DFT results

| Crystal | Case | Method | Remark | ΔE_ads, reactive, from the gas phase (exothermic < 0) [eV] |
|---|---|---|---|---|
| SiH4 adsorbed on clean Si(100)-(2×2), primitive cell, buckled dimers | coverage 0.85 per nm², reacted: split into SiH3 (on Si) and H (on Si), 1 Si-H bond opened | rev-vdW-DF2//r2SCAN+rVV10 | the same calculation in r2SCAN+rVV10 missed its lab check; other products may be lower | -1.77 |